Simulation summary

Formula, Space group, Case, Method, Defect formation energy [eV]
AlPt2Cr, "P4/mmm, tetragonal", "neutral missing Al atom (v_{Al}), 32-atom cell, from the pure elements", PET-OMat-S (machine-learned potential), 2.54